DFT results

1. tetragonal ScMg2 (space group I4/mmm): r2SCAN real relative permittivity (n² − k²) at 633 nm -4.3, optical dielectric constant (imaginary part, 633 nm) 14